Simulation summary

Formula; Space group; Functional; Magnetisation with spins free to turn [T]; Lead of the lowest order, collinear or not, over parallel spins [meV per magnetic atom]
hexagonal Mn3Ge; P63/mmc; r²SCAN; 0.00; 201